Calculated properties

With r2SCAN ΔSCF on r2SCAN+rVV10 geometries, we obtain for a surface Ga atom (bonded to 3 O, and to C of the adsorbate; 1.8 Å below the adsorbate-free surface's top heavy atom) beside intact adsorbed CO on bare a-InGaZnO<sub>4</sub> (adsorbate coverage of 0.86 per nm²) (remark: its lab check passed, but had no case like this; one small patch, and a learned potential made the glass; a bond of the surface opens) a ΔE<sub>B</sub>(Ga 2p3/2) relative to the substrate line of -0.15 eV, an initial-state contribution to the Ga 2p3/2 core-level shift relative to the substrate peak of -0.01 eV and a Ga 2p3/2 core-level shift from the substrate line (final-state part only) of -0.14 eV.